Calculated properties

According to r2SCAN, harmonic, stannite Cu2HgGeS4 (I-42m) has a mean force constant of Cu (r2SCAN) of 59 N/m.